polar orthorhombic (Pca21) Hf0.5Zr0.5O2 with Sc on 6.25% of the cation sites and compensating vacancies on 1.56% of the O sites ((001) film at 0% biaxial strain, one quasi-random Hf15Zr15Sc2O63 cell, uniform polarization reversal through the tetragonal structure) was studied in r2SCAN+rVV10, where its volume per cation at the transition state equals 33.51 Å³ and its theoretical band gap (at the transition state) equals 4.35 eV.